At the rev-vdW-DF2 level, the reaction PhEt* + O* → cyclo[C(CH2CH2)CHCHCHCHCH]* + OH* on Ru(10-15) (PhEt: ethylbenzene) (remark: this method missed its lab check) shows an energy barrier measured from the isolated adsorbed reactants of 1.52 eV. According to optB88-vdW//rev-vdW-DF2, the reaction Mo(CH₂CHCH₂)* + O* → Mo* + CH₂CH(CH₂)O* on Mo(111) (remark: the same calculation in rev-vdW-DF2 missed its lab check; the saddle has no imaginary mode on a rigid slab; the saddle is only one stage's, and another may be higher; DFT didn't follow the whole path) has an energy barrier measured from the isolated adsorbed reactants of 2.07 eV.